DFT results

## the gas-phase dissociative ionization e⁻ + AsCl2(NCO) → AsCl2 + NCO⁺ + 2 e⁻
r²SCAN-D4//ωB97X-D3(BJ) results
remark: not checked against measurements
thermochemical threshold energy at 0 K: 14.87 eV

## Zr$_5$Pb$_3$ [P6$_3$/mcm], r2SCAN-optimized geometry
LAK + Boltzmann transport with a constant relaxation time results
remark: the same calculation in r2SCAN missed its lab check on Hall coefficients for a constant mean free path; a component's sign depends on the scattering that is assumed
ordinary weak-field Hall coefficient at 295 K (negative if electron-like) (field along a): 0.445 ×10⁻¹⁰ m³/C
ordinary weak-field Hall coefficient at 295 K (negative if electron-like) (field along c): 13.3 ×10⁻¹⁰ m³/C
ordinary weak-field Hall coefficient at 295 K (negative if electron-like) (averaged over directions): 4.73 ×10⁻¹⁰ m³/C

## free-standing HfO$_2$ slab (parent phase: tetragonal P42/nmc, orientation: (112), cation layers: 8), 3 oxygen per 36 Å² of each face exchanged for 2 fluorine apiece, indices for lattice parameters 3.6, 3.6 and 5.2 Å
r²SCAN+rVV10 results
remark: not checked against measurements; the film left that phase as it relaxed, and what it became depends on the search
mean bond length of F bound to 3 cations (inside the film): 2.28 Å
mean Bader charge of F bound to 3 cations (inside the film): -0.80 e

## dissociation of Rh(acac)3* into Rh(acac)2* and acac* on Rh(111) with 5.1 preadsorbed H atoms per nm², 1.57 nm² cell, acac: acetylacetonate
r²SCAN+rVV10//rev-vdW-DF2 results
remark: the same calculation in rev-vdW-DF2 missed its lab check on clean surfaces' barriers; the energy of spin polarization is rev-vdW-DF2's; DFT didn't follow the whole path; the slab's lower magnetic state isn't used; the clean surface's value is doubtful
energy of the transition state less that on the clean surface, both relative to the gas: 0.31 eV

## amorphous InGaZnO$_4$ with a low mass density of 5.24 g cm⁻³, O atom (bonded to 3 In and 1 Ga; 2.83 Å from the defect) at interstitial H (charge +1; as a hydroxyl; nearest metals Zn at 2.5 Å, Zn at 2.5 Å, In at 2.8 Å, In at 2.8 Å and Ga at 2.9 Å)
LAK on r²SCAN geometries results
remark: such values missed their lab check; a learned potential made the glass; includes a lasting rearrangement of the glass
quadrupole coupling C_Q of ¹⁷O: -1.41 MHz

## [TiO(H$_2$O)$_5$]²⁺(aq), octahedral coordination, spin singlet
ωB97M-V/SMD//B3LYP-D4 with 12 explicit outer waters results
mean total intrinsic atomic orbital charge on the outer waters: 0.76 e

## the reaction CH3C(CH3)OH* → CH3C(CH2)OH* + H* on Ir(111)
optB88-vdW//rev-vdW-DF2 results
remark: not checked against measurements
reaction energy (each species adsorbed separately): -0.26 eV

## surface formed when 6.8 Cl atoms per nm² are added to clean Si(100) with p(2×2) dimer buckling, recoil ejection of SiCl from the surface, single trajectory, recoil energy 9.526 eV, whole SiCl group kicked along the outward surface normal, 3 Si–Si bonds to the surface, group's Si atom 1.94 Å below the topmost atom, 1.18 nm² cell, 0 K
r²SCAN molecular dynamics results
magnetic moment within the SiCl's atomic spheres (at 9.72 fs): 0.00 μB
magnetic moment within the SiCl's atomic spheres (at 20.2 fs): 0.00 μB
magnetic moment within the SiCl's atomic spheres (at 33.85 fs): 0.00 μB
magnetic moment within the SiCl's atomic spheres (at 50.62 fs): 0.00 μB
magnetic moment within the SiCl's atomic spheres (at 69.29 fs): 0.00 μB
magnetic moment within the SiCl's atomic spheres (at 91.63 fs): 0.00 μB

## iridium monosilicide (IrSi) [Pnma]
r²SCAN+rVV10 on rescaled r²SCAN geometries results
formation energy: -0.74 eV per atom
lab value: formation enthalpy = -134 kJ/mol (298 K)

## an isolated pair of neutral Co and Sr atoms, lowest electronic state found, relative to the separate atoms
scalar-relativistic CCSD(T) results
remark: not checked against measurements
interaction energy (1.4 Å apart): 14.04 eV
interaction energy (1.5 Å apart): 8.488 eV
interaction energy (2.2 Å apart): 0.778 eV

## gas-phase oxidative addition MoCp(CO)(NO) + NH3 → MoH(NH2)Cp(CO)(NO)
transition-state theory with Eckart tunneling on r²SCAN-D4//ωB97X-D3(BJ) (ωB97X-V for some structures) results
remark: the same calculation in ωB97M-V missed its lab check on rates; may be far slower at low pressure; the pair may be trapped as a complex
log10 of the rate constant in cm³ molecule⁻¹ s⁻¹ (100 °C, high-pressure limit): -12.2
log10 of the rate constant in cm³ molecule⁻¹ s⁻¹ (200 °C, high-pressure limit): -12.4
log10 of the rate constant in cm³ molecule⁻¹ s⁻¹ (300 °C, high-pressure limit): -12.6
log10 of the rate constant in cm³ molecule⁻¹ s⁻¹ (400 °C, high-pressure limit): -12.6

## amorphous SiO$_2$ with a methylated surface, used as a model of SiOCH, having 2.8 Si-CH$_3$ and 1.4 OH per square nanometer, RuO4 adsorbed on a full inhibitor layer of butylphosphonic acid (bound by BuPO3H2 + OH* → PC4H10O3* + H2O; 0.7 per nm²), cell footprint 1.45 nm², gas pressure set to 10 Pa
transition-state theory on r²SCAN+rVV10 results
remark: not checked against measurements; one patch of a glass that a learned potential made; the slab may have a lower form; with estimated vibrations
log10 of the equilibrium fractional coverage by the intact molecule, ignoring reactions (250 °C): -8.1

## the reaction CCHCHCHC(C)CHC* → CCHC(C)CHCHCC* + H* on Ru(0001)
harmonic transition-state theory on optB88-vdW//rev-vdW-DF2 results
remark: the same calculation in rev-vdW-DF2 missed its lab check on barriers
log10 of the forward rate constant in s⁻¹ (200 °C): -0.2
log10 of the forward rate constant in s⁻¹ (300 °C): 2.2
log10 of the forward rate constant in s⁻¹ (400 °C): 3.9
log10 of the backward rate constant in s⁻¹ (300 °C, per site at unit coverages): 5.0

## fluorinated β-Ga$_2$O$_3$(010) with 11.6 F/nm², reaction Ga* + F* + CH3OH(g) → Ga(OCH3)* + HF(g) at a top Ga atom (originally bonded to 3 F and 2 O), 1.37 nm² supercell
rev-vdW-DF2//r²SCAN+rVV10 results
remark: not checked against measurements; the surface is metastable, as it has a lower form
reaction energy of the ligand's uptake: -0.23 eV

## lone Cu ad-atom on Pd(100)
transition-state theory on RPBE with PBEsol's prefactor results
remark: the same calculation in r2SCAN+rVV10 missed its lab check on barriers; the slab's magnetism may be an artefact; the prefactor is assumed, and may be tenfold off
rate per path of exchange with a surface atom (25 °C): 0.66 s⁻¹
rate per path of exchange with a surface atom (100 °C): 240 s⁻¹
rate per path of exchange with a surface atom (250 °C): 200000 s⁻¹
rate per path of exchange with a surface atom (400 °C): 8.5e+06 s⁻¹

## the aqueous cleavage of the Si-O bond of SiF3-OPO(OH)2 (a cluster model of phosphosilicate glass) by acid hydrolysis with H3O⁺, 3 further explicit waters, etchant at 1 mol/L, associative path
r²SCAN-D4/SMD//B3LYP-D4 results
remark: this method missed its lab check; the change with temperature is unreliable; probably too high, as the hydronium must stay beside the bond
log10 of the Eyring rate per bond in s⁻¹ (80 °C, 1 mol/L of etchant): 7.8
log10 of the Eyring rate per bond in s⁻¹ (160 °C, 1 mol/L of etchant): 6.6

## lithium metatantalate (LiTaO$_3$) [R3c], LiNbO$_3$-type, uniaxial tension along [0001], other stress components relaxed
r2SCAN meta-GGA results
remark: past the first instability in r2SCAN
lowest phonon frequency (over a small supercell's wavevectors without the translations, negative if imaginary, at 15% tensile strain): 2.39 THz
lowest phonon frequency (over a small supercell's wavevectors without the translations, negative if imaginary, at 17.5% tensile strain): 1.85 THz

## gaseous MoOF⁺, triplet, cation of: fluorooxomolybdenum
ωB97M-V//ωB97X-D3(BJ) results
remark: the singlet is spin-contaminated, so the true gap is probably about twice this
electronic energy of the singlet relative to the triplet: 0.35 eV

## non-crystalline In–Ga–Zn oxide with [In]:[Ga]:[Zn] = 1:1:2, Zn atom (bonded to 4 O; 3.92 Å from the defect) at an O vacancy (charge 0; the missing O was bonded to 1 In, 1 Ga and 2 Zn; nearest metals Zn at 1.6 Å, In at 1.9 Å, Zn at 2.3 Å, Ga at 2.5 Å and Zn at 3.2 Å)
HSE06 on r²SCAN geometries results
remark: such values missed their lab check; a learned potential made the glass; it may ionize in a larger cell; includes a lasting rearrangement of the glass
quadrupole coupling C_Q of ⁶⁷Zn: -14.6 MHz

## ordered Hf$_{0.5}$Zr$_{0.5}$O$_2$ [Pc], (Al$_\text{Hf}$–H$_\text{i}$) defect complex, polar orthorhombic phase, Hf and Zr in alternate (001) planes, charge -2, C1 symmetry, local vibrational mode: the 2nd highest of 3
PBEsol at r²SCAN's lattice results
harmonic wavenumber (96-site cell, one k-point): 1153 cm-1

## P42/nmc-phase ZrO$_2$ whose cation sites are 3.12% Be and whose O sites are 1.56% vacant, the vacancies compensating the dopant, fully relaxed, single Zr$_{31}$BeO$_{63}$ SQS
DFT (PBEsol) results
remark: not checked against measurements; the cell is held, and may deform if free
mean optical permittivity: 5.47

## LuRh$_3$B$_2$ [P6/mmm], (11-20) surface orientation, [0001] transport direction, no grain boundaries, purely diffuse surface scattering
r²SCAN + a Boltzmann size-effect model results
remark: not checked against measurements; its bulk resistivity comes from a calculation that missed its lab check
square-wire resistivity at 295 K (5 nm wide): 21.7 μΩ cm
square-wire resistivity at 295 K (10 nm wide): 18.8 μΩ cm
square-wire resistivity at 295 K (20 nm wide): 17.3 μΩ cm

## gaseous TaCl5(NH3), name: amminepentachlorotantalum
binary-encounter-Bethe (BEB) theory on Hartree-Fock orbitals with an ωB97M-V threshold results
remark: not checked against measurements; its ionization threshold is unsure; Hartree-Fock's electronic state may differ from DFT's
electron-impact ionization rate coefficient (Maxwellian electrons, kT = 2 eV): 2.9e-16 m³/s
electron-impact ionization rate coefficient (Maxwellian electrons, kT = 3 eV): 3.1e-15 m³/s
electron-impact ionization rate coefficient (Maxwellian electrons, kT = 5 eV): 2.4e-14 m³/s
electron-impact ionization rate coefficient (Maxwellian electrons, kT = 10 eV): 1.4e-13 m³/s

## Al$_7$BN$_8$ [Cm], Cl$_\text{N}$, ordered alloy, substitution at a 2a site surrounded by 1 boron and 3 aluminum atoms on average 1.83 Å away, atoms exchanged with the pure elemental phases
HSE06 hybrid DFT results
remark: a lower state may be missing; not checked against measurements
formation energy with Fermi level in mid gap: 2.66 eV
most stable charge with Fermi level in mid gap: 2 e
formation energy with Fermi level at valence band top (charge +2): -2.39 eV

## amorphous gallium zinc oxide with an atomic Ga:Zn ratio of 1:1, Ga atom (neighbours O at 1.84, 1.87 and 1.98 Å; nearest metal Ga at 2.86 Å; 1.95 Å from the defect) with the most spin in its sphere at an O vacancy holding one H (charge 0; as H on metal; the missing O was bonded to 2 Ga and 1 Zn; nearest metals Ga at 1.6 Å, Ga at 2.0 Å, Zn at 2.2 Å, Ga at 3.3 Å and Ga at 3.5 Å)
r2SCAN meta-GGA results
remark: not checked against measurements; a learned potential made the glass; it may ionize in a larger cell; this method's Ga and In couplings were 30 to 70% too small in two measured radicals; the isotropic part lacks core polarization; this form is never the stable one in HSE06
isotropic ⁶⁹Ga hyperfine coupling: 3629 MHz
principal ⁶⁹Ga hyperfine value (smallest in size): 3559 MHz
principal ⁶⁹Ga hyperfine value (middle in size): 3561 MHz
principal ⁶⁹Ga hyperfine value (largest in size): 3767 MHz

## Co substituting for Al at the coincidence interface of CoAl(110) with Si-terminated 3C-SiC(111), one antisite atom per 0.90 nm², matched at 8:11 surface cells, rotated by 12.4°, SiC strained by 3.1% and -3.3%
r2SCAN meta-GGA results
remark: this method missed its lab check; an idealized interface, with no sites tried inside the SiC; the host has moments that may be an artifact; the interface was relaxed in a higher electronic state
Rice-Wang change in the work of separation per antisite atom (negative if embrittling) (antisite atom on the CoAl fracture surface): 0.50 eV
change in the work of separation per area (antisite atom on the CoAl fracture surface): 0.09 J/m²

## RuCl3 on CsCl-type RuSi(110) terminated by both Ru and Si
RPBE//rev-vdW-DF2 results
remark: the same calculation in rev-vdW-DF2 missed its lab check
adsorption energy (negative if bound): -2.78 eV
formation energy (against Ru(s), HCl(g) and H2(g)): -0.58 eV

## the gas-phase dissociative ionization e⁻ + Ga(GeH3)Cl2 → GaCl2 + GeH3⁺ + 2 e⁻
CCSD(T)//ωB97X-D3(BJ) results
remark: not checked against measurements
thermochemical threshold energy at 0 K: 10.86 eV

## amorphous gallium zinc oxide with an atomic Ga:Zn ratio of 5:1, O vacancy (charge +1; the missing O was bonded to 2 Ga and 1 Zn; nearest metals Ga at 1.6 Å, Ga at 1.7 Å, Zn at 2.2 Å, Ga at 2.9 Å and Ga at 3.2 Å)
HSE06 on r²SCAN geometries results
remark: not checked against measurements; a learned potential made the glass; this form is never the stable one in HSE06
standard deviation of the whole ESR pattern from In, Ga and H hyperfine splittings: 61.3 mT
standard deviation of the whole ESR pattern from In, Ga and H hyperfine splittings (without the nucleus that adds most): 34.8 mT
participation ratio of the spin (as a share of a cell of about 170 atoms): 0.043

## the reaction SiH2* → SiH* + H* on Si-terminated C49-TiSi2(021) (axes a < c < b)
rev-vdW-DF2 results
remark: this method missed its lab check
activation barrier from the adsorbed reactant: 0.20 eV

## HfSiO4 [I41/amd], Ge on Hf's site, charge -1, spin 1/2, about C2v symmetry, nucleus: Ge with 6 O at 2.07 to 2.20 Å, part of the defect and with the most spin
HSE06 hybrid DFT results
remark: this charge is never the stable one; the sign means little, as η is near 1
quadrupole coupling eQVzz/h of ⁷³Ge: -6.37 MHz
field-gradient asymmetry η: 0.96

## Be/Hf co-substituted AlN in the layered hexagonal phase, kept flat, with cation-site fractions of 4.17% and 4.17%, respectively, fully relaxed, single Al$_{44}$Be$_2$Hf$_2$N$_{48}$ SQS
DFT-LDA results
remark: not checked against measurements
energy relative to the wurtzite phase: 163.5 meV per formula unit